{"formula": "FeAl", "sg": "P4/mmm", "case": "(110) surface", "xc": "r2SCAN meta-GGA", "work function [eV]": 4.52}
{"formula": "C49 titanium disilicide(131) slab", "xc": "r2SCAN+rVV10", "work function [eV]": 4.54, "measured": "TiSi2 (Fddd): work function 3.95 eV"}
{"formula": "Ni2CaSrH6(110) slab", "sg": "Fm-3m", "case": "no spin", "xc": "r2SCAN meta-GGA", "work function [eV]": 3.21}
{"formula": "InLaSb2(301) slab", "sg": "Pnma", "xc": "r2SCAN meta-GGA", "work function [eV]": 3.96}
{"formula": "FeMn3Ge2(011) slab", "sg": "Ibam", "xc": "r2SCAN meta-GGA", "work function [eV]": 4.46}
{"formula": "Re4TiN3(0001) slab", "sg": "P-6m2", "xc": "r2SCAN meta-GGA", "work function [eV]": 5.80}
{"formula": "PtMn3(10-12) slab", "sg": "P63/mmc", "xc": "r2SCAN meta-GGA", "work function [eV]": 3.93}
{"formula": "Hf4ScN4(001) slab", "sg": "I4/m", "xc": "r2SCAN meta-GGA", "work function [eV]": 2.54}
{"formula": "CuRhDy2(331) slab", "sg": "Fm-3m", "xc": "r2SCAN meta-GGA", "work function [eV]": 3.17}
{"formula": "Zn2YPr2Ca(101) slab", "sg": "P21/m", "xc": "r2SCAN meta-GGA", "work function [eV]": 3.08}
{"formula": "Pt2Er Laves phase(110) slab", "xc": "r2SCAN meta-GGA", "work function [eV]": 4.09}
{"formula": "ThCr2Si2-type Pd2BaAs2(105) slab", "xc": "r2SCAN meta-GGA", "work function [eV]": 3.03}
{"formula": "Ru3Ti2Sc(100) slab", "sg": "Cmmm", "xc": "r2SCAN meta-GGA", "work function [eV]": 4.32}
{"formula": "Ho2Al", "sg": "Pnma", "case": "(112) surface", "xc": "r2SCAN meta-GGA", "work function [eV]": 3.35}
{"formula": "YTc2", "sg": "P63/mmc", "case": "(10-11) surface", "xc": "r2SCAN meta-GGA", "work function [eV]": 2.98}
{"formula": "Ru3PaB(111) slab", "sg": "Pm-3m", "xc": "r2SCAN meta-GGA", "work function [eV]": 4.64}
{"formula": "PdFe3N(111) slab", "sg": "Pm-3m", "xc": "r2SCAN meta-GGA", "work function [eV]": 5.18}
{"formula": "ZrHf3N4(10-10) slab", "sg": "P63/mmc", "xc": "r2SCAN meta-GGA", "work function [eV]": 2.78}
{"formula": "BeTc4MoSi2(001) slab", "sg": "I4/mcm", "xc": "r2SCAN meta-GGA", "work function [eV]": 4.43}
{"formula": "LiCaO", "sg": "P4/nmm", "case": "(110) surface", "xc": "r2SCAN meta-GGA", "work function [eV]": 2.32}
{"formula": "Zn2CsAs2(001) slab", "sg": "I4/mmm", "xc": "r2SCAN meta-GGA", "work function [eV]": 1.62}
{"formula": "CdNi(100) slab", "sg": "P4/mmm", "case": "no spin", "xc": "r2SCAN meta-GGA", "work function [eV]": 3.94}
{"formula": "YGe2Si(010) slab", "sg": "Cmcm", "xc": "r2SCAN+rVV10", "work function [eV]": 4.80}
{"formula": "In4Zn12MgLi12Ge16(110) slab", "sg": "I-43m", "xc": "r2SCAN meta-GGA", "work function [eV]": 4.28}